Simulation summary

Formula & Symmetry & Case & Theory & Result & expt. \\
\hline
AuInTe$_{2}$ & P$\bar{4}$m2, No. 115 & - & r2SCAN+rVV10 & net magnetic moment μ 0.00 μB per atom & - \\
Hf$_{8}$Si$_{8}$PS$_{7}$ & P4mm, No. 99 & - & r2SCAN & E$_{form}$ -1.22 eV/atom & - \\
Y$_{4}$Hf$_{5}$N$_{10}$ & C2/m, No. 12 & - & r2SCAN & crystallographic density D$_{x}$ 8.95 g/cc; energy relative to competing phases 69 meV atom⁻¹; E$_{coh}$ 6.97 eV/atom; D(E$_{F}$) 0.15 per eV per atom & - \\
MgMoO4 & P-1 & (010) surface & r2SCAN & E$_{surf}$ 0.31 J m-2 & - \\
TlGa$_{2}$(BO$_{3}$)$_{3}$ & P$\bar{3}$c1, No. 165 & - & r2SCAN+rVV10 & crystallographic density D$_{x}$ 6.10 g/cc; energy relative to competing phases 8 meV atom⁻¹; E$_{coh}$ 5.68 eV/atom & - \\
Li$_{31}$MnO$_{8}$SeCl$_{15}$ & Pm, No. 6 & - & r2SCAN & E$_{form}$ -1.97 eV/atom & - \\
SmRuGe & P4/nmm, No. 129 & - & r2SCAN & modulus of elasticity in shear 49 GPa; Young's modulus of elasticity 127 GPa & - \\
K$_{8}$Sr$_{8}$BiV$_{7}$O$_{32}$ & P1, No. 1 & - & r2SCAN & bulk elastic modulus 60 GPa & - \\
AlP & P4/nmm & - & HSE06 & calculated E$_{g}$^dir 1.36 eV & AlP (zincblende, F-43m): smallest direct gap = 3.63 eV (4 K, optical) \\
4Hb-TaSe$_{2}$ & P6$_{3}$/mmc, No. 194 & - & r2SCAN+rVV10 & maximum magnetic moment on an individual atom 0.33 μ_B; saturation magnetization 0.00 T; abs((N_↑ − N_↓)/(N_↑ + N_↓)) at E$_{F}$ 0.00 %; energy of the lowest non-ferromagnetic order relative to the ferromagnetic state -20 meV per magnetic atom & - \\
Fe2Co3Al & P-3m1 & - & r2SCAN & E$_{form}$ -0.34 eV/atom & - \\
Cd$_{2}$Al$_{2}$Te$_{5}$ & C2, No. 5 & (001) facet & r2SCAN+rVV10 & valence band maximum below the vacuum level 5.60 eV & - \\
ZnBeAlPN$_{4}$ & Pna2$_{1}$, No. 33 & - & r2SCAN & bulk elastic modulus 213 GPa & - \\
Pt$_{2}$GaAl & P2$_{1}$, No. 4 & - & r2SCAN+rVV10 & net magnetic moment μ 0.00 μB per atom & - \\
Sc$_{5}$Ag$_{2}$Sb & I4/mcm, No. 140 & - & r2SCAN+rVV10 & E$_{form}$ -0.43 eV/atom & - \\
Mg$_{2}$HgS$_{3}$ & Cmc2$_{1}$, No. 36 & - & r2SCAN+rVV10 & bulk elastic modulus 61 GPa & - \\
Cd$_{3}$TeSe$_{2}$ & Fdd2, No. 43 & - & derived from HSE06, and from the study of doping limits (r2SCAN+rVV10, against HSE06's band edges) & doping-limit window width 2.21 eV & - \\
CrV$_{3}$O$_{9}$ & C2/c, No. 15 & - & HSE06 & calculated energy gap 3.09 eV & - \\
SrCa$_{3}$Lu$_{8}$O$_{16}$ & P$\bar{4}$m2, No. 115 & - & r2SCAN & bulk elastic modulus 129 GPa & - \\
BaMg2I6 & P-31m & - & r2SCAN & crystallographic density D$_{x}$ 4.22 g/cc; E$_{coh}$ 2.91 eV/atom & - \\
TlBO$_{2}$ & P4$_{1}$, No. 76 & - & r2SCAN & bulk elastic modulus 22 GPa & - \\
Li$_{3}$Pd$_{2}$H$_{3}$ & I4/mmm, No. 139 & non-spin-polarized & r2SCAN & crystallographic density D$_{x}$ 4.95 g/cc; E$_{coh}$ 2.92 eV/atom; D(E$_{F}$) 0.129 per eV per atom & - \\
Cs$_{2}$Mo$_{3}$Te$_{4}$ & Pm$\bar{3}$m, No. 221 & - & HSE06 & calculated E$_{g}$^dir 1.50 eV; calculated band gap including spin-orbit coupling 1.26 eV & - \\
Cu$_{12}$Cd$_{6}$ThGe$_{5}$Te$_{24}$ & C2, No. 5 & - & HSEsol & V/N 28.5 Å³ per atom & - \\